[DFT-PBEsol] TaTi5Fe2 in P-4m2 (remark: doubtful: the cell is unstable against strain in DFT): elastic modulus C11 = 164.6 GPa, elastic modulus C12 = 182.8 GPa, elastic modulus C13 = 137.6 GPa, elastic modulus C33 = 217.2 GPa, elastic modulus C44 = -54.97 GPa
[EAM (force field)] NiMo₄Ta in P3m1: elastic modulus C11 = 172.9 GPa, elastic modulus C12 = 90.04 GPa, elastic modulus C13 = 63.62 GPa, elastic modulus C33 = 204.6 GPa, elastic modulus C44 = 16.01 GPa
[BEEF-vdW] Hf in Im-3m (remark: doubtful: the cell is unstable against strain in DFT): elastic modulus C11 = 77.46 GPa, elastic modulus C12 = 118.6 GPa, elastic modulus C44 = 56.84 GPa
[MACE-MPA-0 (machine-learned potential)] Ni₇LuCa₂P₃ in I4̄m2, in the Ca₂LuPt₇P₃ lattice: elastic modulus C11 = 3.92 GPa, elastic modulus C12 = -102.2 GPa, elastic modulus C13 = -46.50 GPa, elastic modulus C33 = -0.14 GPa, elastic modulus C44 = -12.32 GPa